First-principles data

formula, case, theory, remark, result
gaseous ZnMe(GeH3), name: (germyl)(methyl)zinc, ωB97M-V//ωB97X-D3(BJ), -, change in the cation's energy on relaxing from the neutral's geometry -0.51 eV
"single Ru atom on S-deficient freestanding monolayer 1H-WS₂, two neighbouring S atoms removed from the top surface", "where it lands from above, in a periodic sheet of 79 atoms", HSE06+rVV10 on r2SCAN+rVV10 geometries, -, highest filled level relative to the vacuum (on the atom's side) -5.62 eV; lowest empty level relative to the vacuum (on the atom's side) -4.13 eV
gaseous Hf(MeCp)(NMe2)2⁺, "singlet, cation of: bis(dimethylamido)(methylcyclopentadienyl)hafnium", ωB97X-D3(BJ), -, Hirshfeld charge on the Hf atom 0.81 e; Hirshfeld charge on the methylcyclopentadienyl ligand 0.19 e; least positive Hirshfeld charge on one dimethylamido ligand -0.04 e; most positive Hirshfeld charge on one dimethylamido ligand 0.04 e
"hydroxylated α-Al2O3(0001), with 15.3 bridging OH per nm², after adsorbing 5.8 HCl per nm²", "reaction HCl(g) → HCl(surface, split or whole), 1.37 nm² cell", RPBE//r2SCAN+rVV10, not checked against measurements, mean reaction energy (from zero up to this coverage) -0.22 eV; mean reaction energy (from 4.4 per nm² up to this coverage) -0.11 eV